{"formula": "amorphous SiO2 with 4.1 OH per nm²", "case": "reaction C6H4N3* + H2 → benzotriazole + H* at a full inhibitor layer of benzotriazole (bound by benzotriazole + OH* → C6H4N3* + H2O; 2.1 per nm²), 1.45 nm² cell, gas at 10 Pa", "xc": "transition-state theory on rev-vdW-DF2//r²SCAN+rVV10", "remark": "r2SCAN+rVV10 missed its lab check on layers' densities and losses; one patch of a glass that a learned potential made; the slab has a lower form", "base-10 logarithm of the per-site net rate in s⁻¹ at 150 °C, assuming no competing reactions": -16.2, "base-10 logarithm of the per-site net rate in s⁻¹ at 250 °C, assuming no competing reactions": -12.7, "base-10 logarithm of the per-site net rate in s⁻¹ at 350 °C, assuming no competing reactions": -10.3, "base-10 logarithm of the per-site net rate in s⁻¹ at 450 °C, assuming no competing reactions": -8.5}
{"formula": "bare amorphous InGaZnO₄ substrate", "case": "surface Ga atom (bonded to 4 O, and to I of the adsorbate; 1.8 Å below the adsorbate-free surface's top heavy atom) beside intact adsorbed SiH2I2, adsorbed at a surface density of 0.86 × 10¹⁴ per cm²", "xc": "r²SCAN ΔSCF on r²SCAN+rVV10 geometries", "remark": "its lab check passed, but had no case like this; one small patch, and a learned potential made the glass; at best metastable, as a reacted form is lower", "gallium 2p3/2 core-electron binding energy shift (ΔCEBE) from the same level in the substrate [eV]": -0.16, "initial-state contribution to the substrate-referenced gallium 2p3/2 binding-energy shift [eV]": -0.20, "final-state contribution to the Ga 2p3/2 core-level shift relative to the substrate peak [eV]": 0.04}